First-principles data

According to Boltzmann transport in two models of scattering (r²SCAN's bands fitted to HSE06's, with spin-orbit coupling), intermetallic Sr2Sn in Pnma (temperature: 900, bands: hse06, doping: 20) has a two-signed Seebeck coefficient at 900 K of 10 uV/K.